Computed values

Task: estimate the r2SCAN+rVV10 result for BiIn2GaS6 [P2_1/m, #11] (at 300 kelvin).
Answer: 50% thermal conductivity accumulation frequency 35 1/cm and 90% thermal conductivity accumulation frequency 117 1/cm

Q: What does r2SCAN+U give for triclinic CoV2O6 (at 300 kelvin)?
A: The 50% thermal conductivity accumulation frequency is 70 1/cm and the 90% thermal conductivity accumulation frequency is 208 1/cm.

Q: What does r2SCAN+U give for CaNiGe2O6 [C2/c] (at 600 K)?
A: The 50% thermal conductivity accumulation frequency is 71 1/cm and the 90% thermal conductivity accumulation frequency is 218 1/cm.

Q: What does r²SCAN give for Fe6Ga5 [C2/m] (at 300 K)?
A: The 50% thermal conductivity accumulation frequency is 51 1/cm and the 90% thermal conductivity accumulation frequency is 161 1/cm.